Q: What does HSE06 give for Dy3CrO6 (space group R-3) (remark: 4f levels left out)?
A: The calculated smallest direct band-gap energy E_g,dir is 5.03 eV and the calculated energy gap including spin-orbit interaction is 4.79 eV.

Task: estimate the the Bethe-Salpeter equation for an X-ray absorption spectrum (on r²SCAN's bands) result for α-VNaO3 (element: O, site: O3) (remark: at one of O's 3 sites).
Answer: σ_abs at the first O K-edge XAS peak (BSE) 2.03 Mb

Q: What does r²SCAN give for Al12CaO19 (space group P6_3mc)?
A: The calculated band gap E_g is 5.42 eV.

Q: What does r²SCAN give for Mo2ScO6 (space group P2_1/c)?
A: The magnetic moment is 0.06 Bohr magnetons per atom.